{"formula": "gaseous AlMe2⁻", "case": "singlet, anion of: dimethylaluminium", "xc": "ωB97X-D3(BJ)", "Hirshfeld atomic charge of Al [e]": -0.21, "net charge on each methyl ligand from Hirshfeld population analysis [e]": -0.39}